Relaxed structures from a DFT study of interstitial Na at the Si core of the basal 90° Shockley partial in SiC (P63mc)

They can include metastable forms and reference structures, such as a clean host or a free molecule. Learned potentials proposed many of the starting structures, and made any amorphous part.

The defect in the dipole's cell (C448NaSi448, charge +3), relaxed in r2SCAN:
897
Lattice="19.5304 -20.1947 -1.4829 17.7455 20.1947 1.5496 0 0 12.3107" pbc="T T T"
C 7.011 -2.98 -0.081
Si 5.334 -2.254 -0.096
C 19.115 -17.965 -0.006
Si 20.919 -17.342 -0.016
C 15.695 -15.414 0.008
C 20.993 -15.45 0.002
Si 17.478 -14.79 0.009
Si 22.788 -14.829 0.004
C 17.504 -12.902 0.023
C 22.819 -12.924 0.026
Si 15.743 -12.266 0.025
Si 21.048 -12.287 0.026
Si 26.393 -12.325 0.045
C 10.43 -10.417 0.025
C 15.737 -10.392 0.038
C 21.052 -10.392 0.04
C 26.399 -10.405 0.049
Si 13.964 -9.771 0.038
Si 19.273 -9.758 0.042
Si 24.618 -9.762 0.045
C 8.647 -7.953 0.005
Si 10.418 -7.354 0.038
Si 6.934 -4.852 -0.03
Si 28.173 -4.628 0.033
C 33.743 -2.807 0.03
C 28.173 -2.632 0.001
Si 31.989 -2.164 0.04
C 13.939 -7.897 0.052
C 19.246 -7.862 0.056
C 24.61 -7.84 0.054
C 29.975 -7.84 0.054
Si 15.692 -7.254 0.059
Si 21.015 -7.237 0.058
Si 26.394 -7.207 0.055
C 10.41 -5.507 0.062
C 15.639 -5.372 0.079
C 20.959 -5.342 0.071
C 26.375 -5.274 0.061
C 31.815 -5.325 0.051
Si 12.135 -4.816 0.082
Si 17.383 -4.726 0.079
Si 22.722 -4.707 0.073
C 12.082 -2.932 0.127
C 17.271 -2.834 0.096
C 22.605 -2.804 0.093
Si 15.473 -2.217 0.112
Si 20.772 -2.192 0.092
Si 26.207 -2.123 0.075
C 15.253 -0.332 0.138
C 20.579 -0.304 0.099
Si 18.759 0.326 0.103
Si 23.97 0.379 0.116
Si 10.318 -2.407 0.155
C 25.779 -0.243 0.186
Si 13.424 0.28 0.19
C 9.897 -0.574 0.453
C 8.311 -0.56 1.104
Si 7.89 -2.392 1.444
C 2.937 -0.319 1.435
C 29.337 -0.198 1.394
Si 4.768 0.292 1.378
C 4.947 2.182 1.44
Si 6.787 2.764 1.443
Si 18.264 -17.323 1.533
C 23.665 -15.473 1.538
C 18.336 -15.435 1.545
Si 20.124 -14.808 1.544
Si 7.766 -7.348 1.538
C 7.778 -5.495 1.523
C 4.437 -2.876 1.456
Si 2.716 -2.213 1.465
Si 29.154 -2.106 1.54
Si 36.703 0.339 1.541
Si 31.445 0.443 1.524
C 31.583 2.299 1.542
Si 33.387 2.905 1.547
Si 28.192 3 1.514
C 6.827 4.673 1.497
C 28.188 4.839 1.55
Si 10.433 10.422 1.544
C 15.797 12.314 1.537
C 21.099 12.285 1.537
Si 17.585 12.933 1.534
Si 22.871 12.888 1.537
Si 12.244 12.96 1.54
C 17.642 14.828 1.518
C 22.907 14.763 1.516
Si 14.106 15.481 1.522
Si 19.437 15.452 1.51
C 19.555 17.35 1.483
Si 17.817 17.997 1.493
Si 14.847 -14.764 1.551
C 25.492 -12.95 1.577
C 14.859 -12.89 1.562
C 20.155 -12.911 1.561
Si 13.096 -12.262 1.561
Si 18.39 -12.276 1.564
Si 23.717 -12.302 1.568
C 13.089 -10.403 1.572
C 18.389 -10.39 1.577
C 23.725 -10.395 1.58
Si 11.313 -9.802 1.568
Si 16.615 -9.758 1.579
Si 21.942 -9.76 1.581
Si 27.292 -9.765 1.59
C 11.3 -7.944 1.577
C 16.585 -7.872 1.594
C 21.924 -7.853 1.593
C 27.294 -7.832 1.592
Si 13.051 -7.293 1.592
Si 18.346 -7.241 1.597
Si 23.701 -7.224 1.595
Si 29.08 -7.199 1.588
C 13.015 -5.422 1.617
C 18.287 -5.354 1.613
C 23.659 -5.316 1.605
C 29.087 -5.253 1.577
Si 9.54 -4.916 1.602
Si 14.746 -4.749 1.622
Si 20.041 -4.718 1.613
Si 25.437 -4.673 1.607
Si 30.916 -4.67 1.579
C 19.922 -2.823 1.626
C 25.357 -2.754 1.623
C 30.97 -2.739 1.563
Si 18.111 -2.201 1.635
Si 23.472 -2.175 1.628
Si 34.678 -2.183 1.564
C 17.916 -0.315 1.644
C 34.887 -0.286 1.556
Si 21.394 0.342 1.645
C 10.514 2.085 1.647
C 15.939 2.204 1.638
C 21.251 2.231 1.617
C 26.448 2.367 1.59
Si 12.305 2.769 1.642
Si 17.697 2.841 1.622
Si 22.975 2.894 1.607
C 12.241 4.672 1.6
C 17.618 4.728 1.598
C 22.926 4.765 1.589
Si 8.633 5.282 1.561
Si 14.023 5.332 1.596
Si 19.378 5.37 1.591
Si 24.661 5.447 1.581
Si 29.957 5.457 1.554
C 8.64 7.215 1.554
C 13.996 7.241 1.575
C 19.343 7.26 1.574
C 24.646 7.305 1.572
C 29.957 7.317 1.57
Si 12.208 7.86 1.568
Si 17.559 7.883 1.572
Si 22.868 7.901 1.57
Si 28.184 7.927 1.567
C 12.21 9.777 1.551
C 17.551 9.774 1.556
C 22.857 9.767 1.559
Si 15.777 10.409 1.552
Si 21.088 10.4 1.554
Si 26.397 10.382 1.564
C 9.557 -3.087 1.666
C 14.647 -2.857 1.65
Si 12.863 -2.258 1.675
C 23.218 -0.284 1.663
Si 16.099 0.312 1.666
Si 26.398 0.566 1.676
C 12.577 -0.376 1.757
Si 10.705 0.186 1.891
Si 7.498 0.205 2.752
C 5.625 -0.361 2.886
Si 6.934 -4.852 3.047
C 7.012 -2.98 2.996
Si 5.335 -2.254 2.982
Si 2.083 0.323 2.982
Si 29.067 0.57 3.012
C 7.692 2.103 2.971
C 2.251 2.213 2.999
Si 4.069 2.825 2.987
Si 5.939 5.327 3.037
Si 22.071 15.422 3.047
C 16.895 17.367 3.039
C 19.114 -17.964 3.066
Si 20.919 -17.342 3.058
C 15.698 -15.413 3.088
C 20.994 -15.45 3.078
Si 17.48 -14.788 3.087
Si 22.788 -14.829 3.08
C 17.505 -12.9 3.101
C 22.819 -12.924 3.102
Si 15.744 -12.264 3.102
Si 21.049 -12.286 3.102
Si 26.393 -12.325 3.123
C 10.429 -10.416 3.103
C 15.737 -10.39 3.114
C 21.053 -10.391 3.116
C 26.399 -10.405 3.126
Si 13.964 -9.771 3.114
Si 19.274 -9.756 3.117
Si 24.618 -9.761 3.122
C 8.647 -7.952 3.083
C 13.939 -7.897 3.129
C 19.246 -7.861 3.132
C 24.61 -7.84 3.131
C 29.973 -7.836 3.128
Si 10.418 -7.353 3.116
Si 15.692 -7.254 3.136
Si 21.015 -7.236 3.134
Si 26.393 -7.205 3.132
C 10.41 -5.507 3.139
C 20.959 -5.342 3.147
C 26.376 -5.277 3.136
C 31.804 -5.311 3.119
Si 22.722 -4.708 3.146
Si 28.174 -4.627 3.118
C 33.718 -2.799 3.101
C 28.166 -2.651 3.097
Si 31.951 -2.157 3.102
C 32.198 -0.252 3.073
Si 34.044 0.366 3.078
C 23.876 2.271 3.148
C 34.21 2.25 3.084
C 28.998 2.368 3.08
Si 9.55 2.69 3.139
Si 30.796 2.968 3.095
C 9.534 4.624 3.118
C 14.939 4.712 3.14
C 20.279 4.74 3.133
C 25.556 4.832 3.112
C 30.812 4.82 3.098
Si 11.325 5.294 3.13
Si 16.709 5.356 3.133
Si 22.028 5.389 3.127
Si 27.31 5.468 3.095
C 11.315 7.219 3.109
C 16.674 7.254 3.114
C 21.999 7.269 3.112
C 27.302 7.32 3.103
Si 9.534 7.855 3.094
Si 14.887 7.873 3.111
Si 20.219 7.888 3.11
Si 25.523 7.917 3.109
C 9.538 9.78 3.082
C 14.884 9.775 3.095
C 20.208 9.769 3.096
C 25.513 9.771 3.104
Si 13.108 10.411 3.09
Si 18.438 10.407 3.093
Si 23.738 10.388 3.096
C 13.128 12.327 3.079
C 18.456 12.303 3.076
C 23.739 12.258 3.08
Si 14.921 12.944 3.076
Si 20.234 12.92 3.073
C 14.974 14.846 3.064
C 20.287 14.809 3.054
Si 16.782 15.467 3.056
C 15.639 -5.372 3.156
Si 12.135 -4.816 3.159
Si 17.383 -4.726 3.156
C 12.082 -2.932 3.205
C 17.27 -2.834 3.174
C 22.606 -2.808 3.155
Si 10.318 -2.407 3.233
Si 15.473 -2.217 3.19
Si 20.772 -2.193 3.162
Si 26.259 -2.134 3.158
C 15.254 -0.332 3.216
C 20.564 -0.306 3.174
C 26.032 -0.226 3.247
Si 18.754 0.326 3.18
Si 24.02 0.403 3.191
C 13.248 2.172 3.193
C 18.606 2.217 3.163
Si 15.018 2.82 3.173
Si 20.35 2.859 3.154
Si 25.569 2.991 3.155
Si 13.424 0.28 3.268
C 9.897 -0.574 3.53
C 8.311 -0.56 4.182
C 4.437 -2.876 4.533
Si 7.89 -2.392 4.522
Si 2.717 -2.213 4.542
C 2.937 -0.318 4.507
C 29.641 -0.241 4.538
Si 4.768 0.292 4.453
C 4.947 2.182 4.516
Si 6.787 2.764 4.52
Si 18.278 -17.318 4.609
C 23.666 -15.473 4.615
C 18.345 -15.429 4.622
Si 14.854 -14.753 4.631
Si 20.129 -14.805 4.62
C 14.863 -12.88 4.64
C 20.159 -12.908 4.637
Si 13.098 -12.257 4.64
Si 18.396 -12.269 4.639
Si 23.717 -12.302 4.645
C 13.089 -10.399 4.65
Si 11.314 -9.8 4.646
Si 7.766 -7.348 4.616
C 7.778 -5.495 4.6
Si 34.652 -2.178 4.642
Si 29.194 -2.122 4.616
C 34.851 -0.279 4.627
Si 36.688 0.342 4.614
Si 31.44 0.41 4.636
C 31.6 2.287 4.624
Si 33.389 2.903 4.629
Si 28.169 3.035 4.646
C 6.827 4.673 4.574
C 28.19 4.866 4.631
Si 8.633 5.281 4.639
Si 29.958 5.468 4.642
C 8.64 7.214 4.632
C 24.65 7.295 4.649
C 29.959 7.326 4.648
Si 12.208 7.86 4.646
Si 22.87 7.897 4.649
Si 28.184 7.928 4.646
C 12.209 9.777 4.631
C 17.551 9.774 4.634
C 22.859 9.765 4.637
Si 10.432 10.424 4.62
Si 15.777 10.41 4.631
Si 21.089 10.399 4.632
Si 26.397 10.384 4.643
C 15.797 12.316 4.618
C 21.1 12.284 4.615
Si 17.584 12.934 4.614
Si 22.871 12.888 4.614
Si 12.24 12.968 4.612
C 17.64 14.83 4.599
C 22.908 14.763 4.593
Si 14.096 15.487 4.599
Si 19.436 15.453 4.589
C 19.551 17.352 4.563
Si 17.811 17.998 4.574
C 18.006 19.895 4.56
C 25.492 -12.95 4.654
C 18.391 -10.386 4.653
C 23.724 -10.396 4.657
Si 16.616 -9.756 4.655
Si 21.941 -9.76 4.658
Si 27.291 -9.765 4.667
C 11.3 -7.943 4.655
C 16.585 -7.87 4.671
C 21.921 -7.855 4.67
C 27.292 -7.834 4.669
Si 13.051 -7.292 4.67
Si 18.347 -7.241 4.674
Si 23.697 -7.227 4.672
Si 29.079 -7.2 4.664
C 13.015 -5.422 4.694
C 18.288 -5.354 4.69
C 23.652 -5.322 4.68
C 29.089 -5.265 4.653
Si 9.54 -4.916 4.68
Si 14.746 -4.749 4.7
Si 20.042 -4.718 4.689
Si 25.426 -4.678 4.672
Si 30.92 -4.673 4.66
C 9.557 -3.087 4.744
C 14.648 -2.857 4.728
C 19.924 -2.823 4.701
C 25.327 -2.767 4.667
C 30.985 -2.761 4.651
Si 18.112 -2.201 4.711
Si 23.466 -2.177 4.686
C 17.916 -0.315 4.723
C 23.226 -0.288 4.704
Si 16.099 0.311 4.745
Si 21.4 0.342 4.701
C 10.514 2.085 4.725
C 15.939 2.204 4.715
C 21.254 2.23 4.691
C 26.426 2.412 4.681
Si 12.306 2.769 4.72
Si 17.697 2.841 4.7
Si 22.981 2.888 4.696
C 12.241 4.672 4.678
C 17.617 4.728 4.676
C 22.928 4.761 4.667
Si 14.023 5.332 4.674
Si 19.377 5.37 4.669
Si 24.667 5.432 4.664
C 13.996 7.241 4.653
C 19.342 7.26 4.652
Si 17.558 7.883 4.65
Si 12.863 -2.258 4.753
C 12.577 -0.376 4.835
Si 26.591 0.575 4.87
Si 10.705 0.186 4.968
Si 7.497 0.206 5.829
Si 28.685 0.566 5.907
C 5.623 -0.361 5.963
C 7.691 2.103 6.049
C 19.125 -17.96 6.145
Si 20.924 -17.339 6.137
Si 6.934 -4.852 6.125
C 7.011 -2.98 6.074
C 28.093 -2.687 6.121
Si 5.335 -2.254 6.059
Si 2.085 0.324 6.053
C 2.252 2.215 6.074
C 29.045 2.373 6.148
Si 4.069 2.825 6.063
Si 5.939 5.327 6.114
C 20.288 14.809 6.13
C 14.964 14.854 6.143
Si 22.071 15.423 6.124
Si 16.774 15.471 6.134
C 16.878 17.373 6.117
C 15.733 -15.37 6.167
C 20.997 -15.447 6.156
Si 17.501 -14.766 6.165
Si 22.79 -14.828 6.158
C 17.516 -12.884 6.178
C 22.821 -12.923 6.18
Si 15.751 -12.257 6.179
Si 21.05 -12.285 6.18
Si 26.392 -12.325 6.2
C 10.429 -10.413 6.181
C 15.739 -10.385 6.192
C 21.052 -10.391 6.194
C 26.398 -10.406 6.203
Si 13.965 -9.769 6.192
Si 19.273 -9.756 6.196
Si 24.616 -9.764 6.2
C 8.647 -7.951 6.161
C 13.939 -7.895 6.207
C 19.245 -7.861 6.21
C 24.605 -7.846 6.209
C 29.972 -7.836 6.206
Si 10.418 -7.353 6.193
Si 15.693 -7.253 6.213
Si 21.014 -7.237 6.212
Si 26.386 -7.212 6.208
C 10.41 -5.507 6.217
C 15.64 -5.372 6.234
C 20.958 -5.342 6.224
C 26.358 -5.288 6.208
C 31.793 -5.291 6.212
Si 12.135 -4.816 6.237
Si 17.384 -4.726 6.234
Si 22.721 -4.708 6.222
Si 28.148 -4.639 6.175
C 22.606 -2.805 6.227
C 33.698 -2.785 6.191
Si 20.775 -2.192 6.237
Si 26.17 -2.122 6.204
Si 31.923 -2.119 6.202
C 20.581 -0.305 6.246
C 32.183 -0.22 6.208
Si 34.048 0.379 6.178
C 18.606 2.216 6.239
C 23.869 2.256 6.232
C 34.233 2.262 6.163
Si 9.55 2.69 6.217
Si 20.351 2.855 6.231
Si 25.573 2.967 6.231
Si 30.808 2.971 6.17
C 9.533 4.624 6.195
C 14.938 4.711 6.218
C 20.279 4.738 6.209
C 25.555 4.821 6.207
C 30.824 4.831 6.174
Si 11.324 5.293 6.208
Si 16.709 5.356 6.211
Si 22.028 5.388 6.205
Si 27.306 5.47 6.181
C 11.314 7.218 6.186
C 16.673 7.255 6.192
C 21.999 7.268 6.189
C 27.3 7.323 6.183
Si 9.534 7.856 6.171
Si 14.885 7.874 6.189
Si 20.219 7.888 6.188
Si 25.523 7.917 6.187
C 9.538 9.782 6.16
C 14.882 9.777 6.172
C 20.209 9.769 6.173
C 25.513 9.771 6.181
Si 13.105 10.417 6.168
Si 18.439 10.406 6.17
Si 23.738 10.388 6.174
C 13.121 12.34 6.158
C 18.457 12.302 6.153
C 23.739 12.258 6.158
Si 14.918 12.95 6.154
Si 20.235 12.92 6.15
C 12.082 -2.932 6.283
C 17.272 -2.834 6.251
Si 10.318 -2.407 6.311
Si 15.474 -2.217 6.268
C 15.254 -0.332 6.294
C 25.747 -0.26 6.287
Si 13.425 0.28 6.346
Si 18.761 0.326 6.254
Si 23.995 0.365 6.266
C 13.248 2.172 6.271
Si 15.018 2.82 6.25
C 9.897 -0.574 6.608
C 8.311 -0.56 7.259
Si 4.766 0.292 7.531
C 4.437 -2.876 7.61
Si 7.89 -2.391 7.599
Si 2.716 -2.213 7.618
C 2.934 -0.317 7.584
C 28.434 -0.215 7.603
C 4.946 2.183 7.594
Si 6.787 2.765 7.598
C 19.552 17.351 7.636
Si 17.813 17.999 7.646
C 18.013 19.896 7.625
Si 18.289 -17.313 7.693
C 23.666 -15.472 7.694
C 18.352 -15.426 7.702
Si 20.133 -14.803 7.701
Si 14.868 -14.735 7.706
C 25.492 -12.95 7.733
C 14.87 -12.868 7.718
C 20.161 -12.907 7.717
Si 13.1 -12.256 7.717
Si 18.397 -12.268 7.721
Si 23.717 -12.303 7.724
C 13.089 -10.398 7.728
C 18.391 -10.385 7.734
C 23.723 -10.397 7.736
Si 11.314 -9.799 7.723
Si 16.616 -9.755 7.735
Si 21.94 -9.762 7.736
Si 27.29 -9.765 7.745
C 11.3 -7.942 7.733
C 21.918 -7.858 7.749
C 27.289 -7.833 7.747
Si 7.766 -7.348 7.694
Si 13.051 -7.292 7.748
Si 23.693 -7.232 7.75
Si 29.076 -7.198 7.74
C 7.778 -5.495 7.678
C 29.07 -5.259 7.728
Si 30.878 -4.627 7.737
C 25.302 -2.784 7.749
C 30.882 -2.635 7.732
Si 34.677 -2.175 7.71
Si 28.949 -2.103 7.677
C 34.907 -0.279 7.692
Si 36.712 0.344 7.684
C 26.483 2.309 7.746
C 31.699 2.416 7.706
Si 28.196 3.009 7.692
Si 33.451 2.96 7.707
C 6.827 4.673 7.652
C 22.924 4.76 7.744
C 28.192 4.854 7.706
Si 8.633 5.282 7.716
Si 19.377 5.369 7.746
Si 24.663 5.437 7.735
Si 29.96 5.47 7.714
C 8.64 7.215 7.709
C 13.995 7.241 7.73
C 19.342 7.259 7.729
C 24.646 7.299 7.726
C 29.958 7.329 7.725
Si 12.207 7.86 7.723
Si 17.559 7.883 7.727
Si 22.869 7.899 7.726
Si 28.184 7.931 7.723
C 12.208 9.777 7.707
C 17.551 9.774 7.711
C 22.858 9.766 7.714
Si 10.432 10.425 7.698
Si 15.777 10.41 7.708
Si 21.089 10.4 7.709
Si 26.397 10.385 7.72
C 15.798 12.315 7.692
C 21.1 12.284 7.692
Si 17.585 12.934 7.689
Si 22.871 12.889 7.692
Si 12.235 12.978 7.697
C 17.641 14.829 7.672
C 22.908 14.763 7.671
Si 14.087 15.499 7.681
Si 19.436 15.453 7.664
C 16.585 -7.869 7.75
Si 18.347 -7.241 7.753
C 13.016 -5.421 7.772
C 18.289 -5.353 7.769
C 23.646 -5.328 7.759
Si 9.54 -4.916 7.757
Si 14.747 -4.749 7.778
Si 20.043 -4.718 7.767
Si 25.42 -4.697 7.751
C 9.557 -3.087 7.821
C 14.649 -2.857 7.806
C 19.927 -2.822 7.778
Si 12.863 -2.258 7.831
Si 18.115 -2.201 7.789
Si 23.441 -2.172 7.771
C 17.92 -0.315 7.798
C 23.2 -0.288 7.806
Si 16.101 0.311 7.821
Si 21.398 0.339 7.794
Si 26.598 0.428 7.775
Si 31.592 0.564 7.808
C 10.514 2.084 7.802
C 15.939 2.204 7.793
C 21.247 2.228 7.772
Si 12.306 2.769 7.798
Si 17.697 2.841 7.777
Si 22.976 2.883 7.763
C 12.241 4.672 7.755
C 17.617 4.728 7.753
Si 14.022 5.332 7.752
C 12.577 -0.376 7.913
Si 10.705 0.185 8.046
Si 29.569 0.661 8.817
Si 7.496 0.206 8.907
C 5.622 -0.361 9.041
Si 5.334 -2.254 9.136
Si 2.086 0.324 9.135
C 7.691 2.103 9.127
Si 4.07 2.826 9.142
C 19.126 -17.962 9.231
Si 20.925 -17.34 9.219
C 15.71 -15.407 9.241
C 20.997 -15.448 9.237
Si 17.487 -14.784 9.242
Si 22.79 -14.828 9.238
C 8.647 -7.951 9.239
Si 6.934 -4.852 9.203
C 7.011 -2.98 9.151
C 33.735 -2.807 9.245
Si 31.986 -2.119 9.246
C 2.253 2.215 9.155
C 34.255 2.262 9.245
C 29.08 2.406 9.201
Si 30.839 3.036 9.242
Si 5.939 5.327 9.193
Si 27.309 5.469 9.245
Si 9.534 7.856 9.249
C 9.537 9.782 9.237
C 14.883 9.776 9.249
Si 13.106 10.414 9.243
Si 18.438 10.406 9.247
C 13.126 12.332 9.229
C 18.457 12.302 9.23
C 23.739 12.258 9.235
Si 14.921 12.947 9.227
Si 20.235 12.92 9.227
C 14.971 14.849 9.212
C 20.288 14.809 9.207
Si 22.071 15.423 9.201
Si 16.78 15.468 9.208
C 16.894 17.368 9.188
C 17.509 -12.896 9.256
C 22.82 -12.923 9.259
Si 15.748 -12.258 9.26
Si 21.05 -12.286 9.26
Si 26.393 -12.325 9.278
C 10.428 -10.414 9.259
C 15.739 -10.386 9.272
C 21.052 -10.392 9.273
C 26.398 -10.405 9.282
Si 13.965 -9.77 9.271
Si 19.273 -9.757 9.276
Si 24.615 -9.765 9.278
C 13.939 -7.896 9.285
C 19.245 -7.862 9.29
C 24.604 -7.847 9.287
C 29.972 -7.834 9.282
Si 10.418 -7.353 9.271
Si 15.693 -7.253 9.292
Si 21.013 -7.238 9.29
Si 26.385 -7.214 9.288
C 10.41 -5.507 9.295
C 15.64 -5.372 9.312
C 20.957 -5.343 9.304
C 26.358 -5.29 9.295
C 31.803 -5.303 9.257
Si 12.135 -4.816 9.315
Si 17.385 -4.726 9.312
Si 22.719 -4.711 9.303
Si 28.16 -4.664 9.279
C 17.273 -2.833 9.329
C 22.603 -2.809 9.317
C 28.132 -2.755 9.285
Si 15.475 -2.216 9.345
Si 20.771 -2.192 9.32
Si 26.086 -2.2 9.313
C 20.567 -0.306 9.331
C 32.392 -0.248 9.273
Si 18.757 0.325 9.336
Si 24.029 0.379 9.335
Si 34.137 0.367 9.253
C 13.248 2.172 9.348
C 18.605 2.216 9.319
C 23.873 2.26 9.299
Si 9.549 2.69 9.294
Si 15.018 2.82 9.328
Si 20.349 2.856 9.307
Si 25.578 2.958 9.267
C 9.533 4.624 9.273
C 14.939 4.711 9.296
C 20.278 4.738 9.288
C 25.558 4.815 9.261
C 30.84 4.873 9.258
Si 11.324 5.294 9.285
Si 16.709 5.356 9.288
Si 22.027 5.388 9.279
C 11.314 7.219 9.264
C 16.674 7.254 9.269
C 21.999 7.268 9.266
C 27.3 7.323 9.259
Si 14.886 7.874 9.266
Si 20.219 7.887 9.265
Si 25.523 7.917 9.261
C 20.209 9.769 9.251
C 25.513 9.772 9.259
Si 23.738 10.388 9.251
C 12.082 -2.932 9.36
Si 10.318 -2.407 9.388
C 15.256 -0.332 9.371
C 25.85 -0.217 9.401
Si 13.425 0.28 9.423
Na 27.89 -0.666 9.736
C 9.896 -0.574 9.686
C 8.31 -0.56 10.337
C 29.789 -0.22 10.584
Si 4.767 0.292 10.609
C 4.437 -2.876 10.688
Si 7.89 -2.391 10.677
Si 2.717 -2.213 10.697
C 2.936 -0.318 10.664
C 4.947 2.183 10.672
Si 6.787 2.765 10.676
Si 28.199 3.024 10.745
C 6.827 4.673 10.73
C 17.642 14.828 10.749
C 22.907 14.763 10.748
Si 14.101 15.488 10.746
Si 19.437 15.453 10.742
C 19.554 17.351 10.715
Si 17.816 17.999 10.723
C 18.013 19.897 10.71
Si 18.272 -17.321 10.769
C 23.666 -15.473 10.772
C 18.34 -15.434 10.78
Si 14.849 -14.759 10.779
Si 20.126 -14.807 10.778
C 25.492 -12.95 10.811
C 14.862 -12.885 10.793
C 20.157 -12.91 10.795
Si 13.098 -12.259 10.796
Si 18.392 -12.275 10.798
Si 23.717 -12.302 10.803
C 13.089 -10.4 10.807
C 18.39 -10.389 10.812
C 23.724 -10.396 10.815
Si 11.314 -9.801 10.801
Si 16.615 -9.757 10.814
Si 21.94 -9.762 10.815
Si 27.292 -9.766 10.823
C 11.3 -7.944 10.81
C 16.585 -7.87 10.829
C 21.919 -7.857 10.827
C 27.293 -7.833 10.825
Si 7.766 -7.348 10.771
Si 13.051 -7.292 10.826
Si 18.347 -7.241 10.831
Si 23.694 -7.231 10.828
Si 29.083 -7.205 10.825
C 7.778 -5.495 10.756
C 13.015 -5.422 10.85
C 18.288 -5.354 10.847
C 23.647 -5.327 10.84
C 29.1 -5.269 10.817
Si 9.54 -4.916 10.835
Si 20.042 -4.718 10.847
Si 25.419 -4.695 10.844
Si 30.948 -4.703 10.814
C 31.072 -2.802 10.807
Si 29.33 -2.199 10.799
Si 34.679 -2.181 10.791
C 34.917 -0.284 10.804
Si 36.72 0.341 10.782
Si 31.533 0.401 10.768
C 21.251 2.229 10.847
C 31.629 2.295 10.771
C 26.433 2.438 10.833
Si 22.979 2.887 10.833
Si 33.408 2.908 10.779
C 12.241 4.672 10.833
C 17.617 4.728 10.831
C 22.927 4.761 10.82
C 28.196 4.863 10.774
Si 8.633 5.282 10.794
Si 14.023 5.332 10.829
Si 19.377 5.37 10.824
Si 24.666 5.432 10.802
Si 29.961 5.48 10.792
C 8.64 7.215 10.787
C 13.995 7.241 10.808
C 19.342 7.26 10.807
C 24.65 7.295 10.801
C 29.958 7.334 10.806
Si 12.207 7.86 10.801
Si 17.559 7.883 10.805
Si 22.87 7.897 10.802
Si 28.183 7.931 10.8
C 12.209 9.777 10.783
C 17.551 9.774 10.789
C 22.859 9.765 10.792
Si 10.432 10.425 10.775
Si 15.777 10.41 10.785
Si 21.089 10.399 10.787
Si 26.397 10.385 10.797
C 15.798 12.315 10.769
C 21.099 12.284 10.77
Si 17.585 12.933 10.766
Si 22.871 12.889 10.77
Si 12.239 12.971 10.758
Si 14.747 -4.749 10.855
C 9.556 -3.087 10.899
C 14.648 -2.857 10.883
C 19.926 -2.822 10.861
C 25.296 -2.783 10.875
Si 12.863 -2.258 10.908
Si 18.113 -2.201 10.869
Si 23.442 -2.175 10.864
C 17.918 -0.315 10.88
C 23.216 -0.286 10.872
Si 16.1 0.312 10.901
Si 21.398 0.341 10.864
C 10.514 2.085 10.88
C 15.939 2.204 10.871
Si 12.306 2.769 10.875
Si 17.697 2.841 10.855
C 12.577 -0.376 10.99
Si 10.705 0.186 11.123
Si 26.51 0.637 11.067
Si 7.497 0.206 11.985
Si 28.829 0.56 11.988
C 5.622 -0.361 12.119
Si 2.091 0.322 12.217
C 7.691 2.103 12.204
C 2.255 2.214 12.235
Si 4.07 2.825 12.221
C 32.238 -0.264 12.34
Si 34.075 0.364 12.333
C 34.221 2.25 12.325
C 29.029 2.381 12.27
Si 30.791 2.964 12.295
C 30.822 4.824 12.324
Si 5.939 5.327 12.271
Si 27.313 5.466 12.324
C 11.315 7.219 12.342
C 16.674 7.255 12.347
C 22 7.269 12.344
C 27.302 7.319 12.338
Si 9.534 7.856 12.326
Si 14.886 7.874 12.344
Si 20.219 7.888 12.343
Si 25.523 7.915 12.339
C 9.539 9.782 12.315
C 14.883 9.776 12.327
C 20.209 9.769 12.328
C 25.513 9.77 12.336
Si 13.106 10.415 12.32
Si 18.438 10.406 12.325
Si 23.738 10.388 12.329
C 13.123 12.336 12.305
C 18.456 12.302 12.308
C 23.739 12.258 12.313
Si 14.92 12.945 12.305
Si 20.234 12.92 12.305
C 14.971 14.847 12.291
C 20.288 14.808 12.285
Si 22.071 15.423 12.279
Si 16.781 15.466 12.286
C 16.896 17.366 12.268
C 13.247 2.172 12.426
C 18.607 2.217 12.396
C 23.869 2.265 12.383
Si 9.55 2.69 12.372
Si 15.018 2.82 12.406
Si 20.351 2.857 12.384
Si 25.556 3.009 12.36
C 9.533 4.624 12.351
C 14.939 4.712 12.373
C 20.28 4.739 12.365
C 25.551 4.843 12.357
Si 11.325 5.294 12.363
Si 16.709 5.357 12.366
Si 22.028 5.389 12.357
C 18.023 19.894 13.797
